Calculated properties

1. KGaCl4 (space group Pnna): r²SCAN+rVV10 E(VB) − E(VB−1) 0.00 eV
2. RbGaAl2Br8 (space group R-3): r²SCAN+rVV10 E(VB) − E(VB−1) 0.67 eV
3. C4H5N3O5 (space group Cmc21): r²SCAN+rVV10 E(VB) − E(VB−1) 0.03 eV
4. CsRbTeF6 (space group P3): r2SCAN E(VB) − E(VB−1) 1.85 eV